{"compound": "Cu_Co at the coincidence interface of B20 CoSi(001) with O-terminated α-quartz SiO2(0001)", "system": "1 solute per 1.54 nm², 8:7 surface unit cell match, twist angle 0°, SiO2 strain 2.9% and 1.8%", "method": "RPBE", "remark": "not checked against measurements; an idealized interface, with no sites tried inside the SiO2; the partner has distorted; the host has moments that may be an artifact; the interface was relaxed in a higher electronic state", "segregation energy at the most stable site, relative to a substitutional site in bulk CoSi (negative = favorable segregation) [eV]": -1.47}